Calculated properties

Crystal & Space group & System & Functional & Remark & Magnetic moment per atom [Bohr magnetons per atom] & experiment \\
\hline
CaLa2O2 & - & (101) film, about 12 Å thick (on the ordered crystal's own axes), with Pr for the outermost La & SOGGA & doubtful & 0.35 & - \\
cubic Rb2CoF6 & Fm-3m, cubic & - & TASK & - & 0.56 & - \\
hexagonal manganese monogermanide (10-10) & P6/mmm, hexagonal & 15.9-Å-thick slab & optB86b-vdW & - & 0.99 & - \\
trigonal InZnVF6 (11-20) & P312, trigonal & 8.0-Å-thick slab & HISS & - & 0.22 & - \\
Ni4Zn & I4/m & (110) surface, 3.9 Å film & PBEsol+SOC & - & 0.41 & - \\
orthorhombic gadolinium tritelluride & Cmcm, orthorhombic & 2D sheet, 2-layer-thick film & r2SCAN+D3(BJ) & - & 1.75 & - \\
V3PO7 & - & (11-20) film, about 8 Å thick (on the ordered crystal's own axes) & PBEsol+U & - & 0.55 & - \\
monoclinic FeNi4Al & C2/m, monoclinic & - & PBEsol+SOC & - & 0.57 & - \\
cubic TaCo2Ga (110) & Fm-3m, cubic & 4.2-Å-thick slab & r2SCAN meta-GGA & - & 0.24 & - \\
FePt5Zn4 & P4/mmm & (101) surface, 11.1 Å film & BEEF-vdW & - & 0.36 & - \\
tetragonal RuCu4Au4 & I4/mmm, tetragonal & - & DFT (PBEsol) & - & 0.07 & - \\
Ba2SrEuPd4Zn4 & C2/m & - & DFT (PBEsol) & - & 0.58 & - \\
double perovskite La2CoPtO6 (010) & - & 8.7-Å-thick slab & DFT (PBEsol) & - & 0.37 & - \\
monoclinic Hf3VS4Se4 & Pm, monoclinic & 2D sheet, layer count 1 & r2SCAN+D3(BJ) & - & 0.09 & - \\
tetragonal CoPt3Ni2Cu2Al8 & I4mm, tetragonal & - & GAM & - & 0.07 & - \\
monoclinic Ti2VSn2S10 & C2/m, monoclinic & - & HSEsol & - & 0.07 & - \\
tetragonal K2MnCl4Br2 (101) & I4/mmm, tetragonal & 22.6-Å-thick slab & vdW-DF-C09 & - & 0.33 & - \\
Fe3CoNi & - & (11-20)-oriented film, thickness ≈ 7 Å, Ru substituted for the outermost Fe & WC & - & 1.21 & - \\
Fe2Ni5 & C2/m & (100) surface, 10.0 Å film & DFT (PBEsol) & - & 1.24 & - \\
Co2PtNi2 & - & (10-11) film, about 9 Å thick (on the ordered crystal's own axes), with Fe for the outermost Co & DFT (PBEsol) & - & 1.16 & - \\
monoclinic Fe5Co2Ni5 & C2/m, monoclinic & - & DFT (PBEsol) & - & 1.61 & - \\
D019 WCo3 & P63/mmc, hexagonal & - & optPBE-vdW & - & 0.22 & - \\
tetragonal FeCo4 & I4/m, tetragonal & - & r2SCAN+rVV10 & - & 2.11 & Fe0.2Co0.8 (alloy): saturation moment per atom 1.95 μB \\
orthorhombic Cr3Co & Immm, orthorhombic & - & DFT (PBEsol) & - & 0.35 & - \\